According to r2SCAN, a Mo$_{i}$ center in zincblende CdS has a minimum Mo–S interatomic distance in charge state +4 of 2.33 Å, a minimum Mo–S interatomic distance in charge state +3 of 2.63 Å, a minimum Mo–S interatomic distance in charge state +2 of 2.62 Å and a minimum Mo–S interatomic distance in charge state +1 of 2.51 Å.